DFT results

With DFT (r2SCAN), we obtain for an In atom (with a share of the trapped electrons; neighbours O at 2.24, 2.25, 2.27 and 2.28 Å; nearest metal In at 2.95 Å; 5.06 Å from the defect) at interstitial H (charge -1; as a hydroxyl; nearest metals Ga at 2.4 Å, Ga at 2.7 Å, In at 2.7 Å, Ga at 2.8 Å and In at 3.2 Å) in a-In-Ga-O (cation ratio In:Ga = 1:5) (remark: not checked against measurements; a learned potential made the glass; it may ionize in a larger cell; metals trap two of the electrons, and in HSE06 such forms are almost never as stable as charge +1; without the cell's charged background, about 0.2 eV higher per unit of positive charge; with the core hole its sign may differ) an initial-state In 1s binding-energy shift (relative to its element's mean in the defect-free film) of -0.16 eV and an initial-state In 1s binding-energy shift (relative to the same atom without the defect) of -0.50 eV.
Calculations on an In atom (bonded to 6 O; 3.05 Å from the defect) at interstitial H (charge +1; as a hydroxyl; nearest metals In at 2.5 Å, In at 2.7 Å, In at 2.9 Å, In at 3.0 Å and In at 3.1 Å) in amorphous In-Ga oxide (In:Ga = 3:1) with DFT (r2SCAN) (remark: not checked against measurements; a learned potential made the glass; without the cell's charged background, about 0.2 eV higher per unit of positive charge; with the core hole its sign may differ) yield an initial-state In 1s binding-energy shift (relative to its element's mean in the defect-free film) of -0.10 eV and an initial-state In 1s binding-energy shift (relative to the same atom without the defect) of 0.32 eV.
Calculations on an In atom (bonded to 5 O; to 4 O without the defect; 3.93 Å from the defect) at interstitial H (charge -1; as H on metal; nearest metals Zn at 1.6 Å, Zn at 1.7 Å, Zn at 2.8 Å, Zn at 3.1 Å and Zn at 3.2 Å) in a-In-Zn-O (cation ratio In:Zn = 1:3) with DFT (r2SCAN) (remark: not checked against measurements; a learned potential made the glass; usually not the lowest form at this charge; includes a lasting rearrangement of the glass; without the cell's charged background, about 0.2 eV higher per unit of positive charge; with the core hole its sign may differ) yield an initial-state In 1s binding-energy shift (relative to its element's mean in the defect-free film) of -0.04 eV and an initial-state In 1s binding-energy shift (relative to the same atom without the defect) of -0.40 eV.
Calculations on an In atom (with a share of the trapped electrons; neighbours O at 2.17, 2.18, 2.18 and 2.33 Å; nearest metal Ga at 2.68 Å; 1.81 Å from the defect) at an O vacancy (charge 0; the missing O was bonded to 1 In, 2 Ga and 1 Zn; nearest metals Ga at 1.8 Å, In at 1.8 Å, Zn at 2.5 Å, Ga at 2.5 Å and Ga at 3.5 Å) in In-Ga-Zn oxide (amorphous, 3:2:1 metal atomic ratio) with DFT (r2SCAN) (remark: not checked against measurements; a learned potential made the glass; with the core hole its sign may differ) yield an initial-state In 1s binding-energy shift (relative to its element's mean in the defect-free film) of 0.36 eV and an initial-state In 1s binding-energy shift (relative to the same atom without the defect) of 0.27 eV.
Calculations on an In atom (bonded to 5 O; 3.44 Å from the defect) at interstitial H (charge +1; as a hydroxyl; nearest metals In at 2.4 Å, In at 2.6 Å, In at 2.7 Å, In at 2.9 Å and In at 3.0 Å) in In2O3 in the amorphous phase with DFT (r2SCAN) (remark: not checked against measurements; a learned potential made the glass; without the cell's charged background, about 0.2 eV higher per unit of positive charge; with the core hole its sign may differ) yield an initial-state In 1s binding-energy shift (relative to its element's mean in the defect-free film) of 0.18 eV and an initial-state In 1s binding-energy shift (relative to the same atom without the defect) of 0.08 eV.
With DFT (r2SCAN), we obtain for an In atom (bonded to 6 O; 2.26 Å from the defect) at an O vacancy holding one H (charge -1; as H on metal; the missing O was bonded to 1 In, 2 Ga and 1 Zn; nearest metals Ga at 1.7 Å, Zn at 2.1 Å, In at 2.3 Å, Ga at 2.6 Å and Ga at 3.4 Å) in In-Ga-Zn oxide (amorphous, 1:4:1 metal atomic ratio) (remark: not checked against measurements; a learned potential made the glass; metals trap two of the electrons, and in HSE06 such forms are almost never as stable as charge +1; includes a lasting rearrangement of the glass; without the cell's charged background, about 0.2 eV higher per unit of positive charge; with the core hole its sign may differ) an initial-state In 1s binding-energy shift (relative to its element's mean in the defect-free film) of 0.53 eV and an initial-state In 1s binding-energy shift (relative to the same atom without the defect) of 0.10 eV.
Calculations on an In atom (bonded to 4 O; to 5 O without the defect; 1.94 Å from the defect) at an O vacancy (charge +2; the missing O was bonded to 1 In and 3 Zn; nearest metals In at 1.9 Å, Zn at 2.2 Å, Zn at 2.6 Å, Zn at 3.0 Å and Zn at 3.3 Å) in a-In-Zn-O (cation ratio In:Zn = 1:1) with DFT (r2SCAN) (remark: not checked against measurements; a learned potential made the glass; includes a lasting rearrangement of the glass; without the cell's charged background, about 0.2 eV higher per unit of positive charge; with the core hole its sign may differ) yield an initial-state In 1s binding-energy shift (relative to its element's mean in the defect-free film) of 0.61 eV and an initial-state In 1s binding-energy shift (relative to the same atom without the defect) of 0.65 eV.
With DFT (r2SCAN), we obtain for an In atom (neighbours O at 2.05, 2.06, 2.07 and 2.13 Å; nearest metal Ga at 3.17 Å; 2.19 Å from the defect) at an O vacancy (charge +2; the missing O was bonded to 3 In; nearest metals In at 2.1 Å, In at 2.2 Å, In at 2.4 Å, Ga at 3.2 Å and In at 3.3 Å) in InGaZnO4 in the amorphous phase (remark: not checked against measurements; a learned potential made the glass; without the cell's charged background, about 0.2 eV higher per unit of positive charge; with the core hole its sign may differ) an initial-state In 1s binding-energy shift (relative to its element's mean in the defect-free film) of 0.69 eV and an initial-state In 1s binding-energy shift (relative to the same atom without the defect) of 0.89 eV.
With DFT (r2SCAN), we obtain for an In atom (bonded to 6 O; 3.88 Å from the defect) at an O vacancy holding two H (charge +2; as one H on metal and a hydroxyl; the missing O was bonded to 2 In and 2 Zn; nearest metals In at 2.1 Å, In at 2.2 Å, Zn at 2.6 Å, Zn at 3.1 Å and Zn at 3.2 Å) in In-Ga-Zn oxide (amorphous, 2:1:3 metal atomic ratio) (remark: not checked against measurements; a learned potential made the glass; without the cell's charged background, about 0.2 eV higher per unit of positive charge; with the core hole its sign may differ) an initial-state In 1s binding-energy shift (relative to its element's mean in the defect-free film) of 0.35 eV and an initial-state In 1s binding-energy shift (relative to the same atom without the defect) of 0.18 eV.
Calculations on an In atom (bonded to 5 O; 3.93 Å from the defect) at an O vacancy holding one H (charge -1; as H on metal; the missing O was bonded to 2 In and 1 Ga; nearest metals Ga at 1.8 Å, In at 2.0 Å, In at 2.4 Å, In at 3.4 Å and In at 3.5 Å) in amorphous In-Ga oxide (In:Ga = 2:1) with DFT (r2SCAN) (remark: not checked against measurements; a learned potential made the glass; it may ionize in a larger cell; metals trap two of the electrons, and in HSE06 such forms are almost never as stable as charge +1; includes a lasting rearrangement of the glass; without the cell's charged background, about 0.2 eV higher per unit of positive charge; with the core hole its sign may differ) yield an initial-state In 1s binding-energy shift (relative to its element's mean in the defect-free film) of -0.10 eV and an initial-state In 1s binding-energy shift (relative to the same atom without the defect) of 0.21 eV.
Calculations on an In atom (bonded to 5 O; 3.65 Å from the defect) at an O vacancy holding two H (charge 0; as two H on metals; the missing O was bonded to 1 In and 2 Ga; nearest metals Ga at 2.0 Å, Ga at 2.2 Å, In at 2.3 Å, Ga at 2.8 Å and Ga at 3.5 Å) in a-In-Ga-O (cation ratio In:Ga = 1:2) with DFT (r2SCAN) (remark: not checked against measurements; a learned potential made the glass; with the core hole its sign may differ) yield an initial-state In 1s binding-energy shift (relative to its element's mean in the defect-free film) of -0.16 eV and an initial-state In 1s binding-energy shift (relative to the same atom without the defect) of 0.11 eV.
With DFT (r2SCAN), we obtain for an In atom (neighbours O at 2.04, 2.04, 2.07, 2.33 and 2.48 Å; nearest metal In at 3.25 Å; 2.59 Å from the defect) at an O vacancy (charge +2; the missing O was bonded to 4 In; nearest metals In at 2.0 Å, In at 2.6 Å, In at 2.6 Å, In at 2.7 Å and In at 3.6 Å) in amorphous In-Ga-Zn oxide (In:Ga:Zn = 4:1:1) (remark: not checked against measurements; a learned potential made the glass; includes a lasting rearrangement of the glass; without the cell's charged background, about 0.2 eV higher per unit of positive charge; with the core hole its sign may differ) an initial-state In 1s binding-energy shift (relative to its element's mean in the defect-free film) of 0.50 eV and an initial-state In 1s binding-energy shift (relative to the same atom without the defect) of 0.45 eV.
Calculations on an In atom (bonded to 6 O; to 5 O without the defect; 3.17 Å from the defect) at an O vacancy (charge +2; the missing O was bonded to 3 In; nearest metals In at 2.1 Å, In at 2.3 Å, In at 2.4 Å, In at 3.0 Å and In at 3.2 Å) in In-Ga-Zn oxide (amorphous, 5:1:6 metal atomic ratio) with DFT (r2SCAN) (remark: not checked against measurements; a learned potential made the glass; without the cell's charged background, about 0.2 eV higher per unit of positive charge; with the core hole its sign may differ) yield an initial-state In 1s binding-energy shift (relative to its element's mean in the defect-free film) of 0.21 eV and an initial-state In 1s binding-energy shift (relative to the same atom without the defect) of -0.01 eV.
With DFT (r2SCAN), we obtain for an In atom (bonded to 5 O; to 6 O without the defect; 3.16 Å from the defect) at interstitial H (charge -1; as a hydroxyl; nearest metals Zn at 2.5 Å, Zn at 2.6 Å, Zn at 2.7 Å, Zn at 2.8 Å and Zn at 2.9 Å) in a-In-Zn-O (cation ratio In:Zn = 1:2) (remark: not checked against measurements; a learned potential made the glass; it may ionize in a larger cell; metals trap two of the electrons, and in HSE06 such forms are almost never as stable as charge +1; includes a lasting rearrangement of the glass; without the cell's charged background, about 0.2 eV higher per unit of positive charge; with the core hole its sign may differ) an initial-state In 1s binding-energy shift (relative to its element's mean in the defect-free film) of 0.12 eV and an initial-state In 1s binding-energy shift (relative to the same atom without the defect) of 0.24 eV.
Calculations on an In atom (with a share of the trapped electrons; neighbours O at 2.12, 2.15, 2.23 and 2.42 Å; nearest metal In at 2.95 Å; 1.82 Å from the defect) at an O vacancy with one H 3.4 Å away (charge -1; as H on metal; the missing O was bonded to 2 In, 1 Ga and 1 Zn; the metals nearest to the vacant site are In at 1.5 Å, In at 1.8 Å, In at 2.6 Å, In at 2.8 Å and Ga at 3.4 Å) in In-Ga-Zn oxide (amorphous, 2:3:1 metal atomic ratio) with DFT (r2SCAN) (remark: not checked against measurements; a learned potential made the glass; metals trap two of the electrons, and in HSE06 such forms are almost never as stable as charge +1; without the cell's charged background, about 0.2 eV higher per unit of positive charge; with the core hole its sign may differ) yield an initial-state In 1s binding-energy shift (relative to its element's mean in the defect-free film) of 0.72 eV and an initial-state In 1s binding-energy shift (relative to the same atom without the defect) of 0.52 eV.
Calculations on an In atom (bonded to 4 O; 3.29 Å from the defect) at interstitial H (charge -1; as H on metal; nearest metals Zn at 1.9 Å, In at 1.9 Å, Zn at 2.2 Å, Zn at 2.5 Å and Zn at 3.2 Å) in In-Ga-Zn oxide (amorphous, 1:1:4 metal atomic ratio) with DFT (r2SCAN) (remark: not checked against measurements; a learned potential made the glass; usually not the lowest form at this charge; includes a lasting rearrangement of the glass; without the cell's charged background, about 0.2 eV higher per unit of positive charge; with the core hole its sign may differ) yield an initial-state In 1s binding-energy shift (relative to its element's mean in the defect-free film) of -0.37 eV and an initial-state In 1s binding-energy shift (relative to the same atom without the defect) of -0.42 eV.